First-principles data

Ta (Im-3m, #229), substitutional Hf atom (HfTa), on 1 of 32 sublattice sites by MACE-MPA-0 (machine-learned potential) -> substitution energy 0.45 eV